Calculated properties

We ran r2SCAN+U on NaTl2CuF8 in P-1 and found that its electrons per atom (filled shells, Tl 6s) is 0.9, its band centre from the Fermi level (filled shells, Tl 6s) is -5.92 eV, its electrons per atom (filled shells, Tl 6p) is 0.5, its band centre from the Fermi level (filled shells, Tl 6p) is -5.68 eV, its electrons per atom (filled shells, Cu 3d) is 9.1 and its band centre from the Fermi level (filled shells, Cu 3d) is -5.07 eV.

We ran r2SCAN+rVV10 on Rb2GeBr6 in Fm-3m and found that its electrons per atom (filled shells, Rb 4p) is 6.0, its band centre from the valence band top (filled shells, Rb 4p) is -9.32 eV, its electrons per atom (filled shells, Ge 4s) is 1.3, its band centre from the valence band top (filled shells, Ge 4s) is -8.81 eV, its electrons per atom (filled shells, Ge 4p) is 2.1 and its electrons per atom (filled shells, Br 4p) is 5.4.

We ran DFT-r2SCAN on Ca4In2Ga in R-3m and found that its electrons per atom (filled shells, Ga 4p) is 2.5 and its band centre from the Fermi level (filled shells, Ga 4p) is -1.61 eV.

When Cs2NpO2(SO4)2 in P21/c is calculated with r2SCAN+U, the electrons per atom (filled shells, S 3p) is 1.2, the band centre from the valence band top (filled shells, S 3p) is -5.90 eV, the electrons per atom (filled shells, O 2p) is 4.7 and the band centre from the valence band top (filled shells, O 2p) is -2.66 eV.